Computed values

Rb5CuSb2 [R-3m] | DFT-PBEsol | theoretical band gap E_g: 0.68 eV